Calculated properties

When a C atom (bonded to 3 F and I) of intact adsorbed CF3I on clean Cu(111) (at a coverage of 1.14/nm²) is calculated with RPBE ΔSCF on r2SCAN+rVV10 geometries (remark: its lab check passed, but had no case like this), the core-level C 1s binding energy (from the Fermi level, calibrated to one measured line) is 289.43 eV.

When a C atom (bonded to H, 2 C and Ru; one of 5 alike) of intact adsorbed (benzene)(1,3-cyclohexadiene)ruthenium on Ru(0001)-(2×2) with 0.25 ML of O in hcp sites (at a coverage of 0.99/nm²) is calculated with PBEsol ΔSCF on r2SCAN+rVV10 geometries (remark: its lab check passed, but had no case like this; partly dissociated, with a bond stretched by over 18%; at best metastable, as a reacted form is lower), the core-level C 1s binding energy (from the Fermi level, calibrated to one measured line) is 284.38 eV.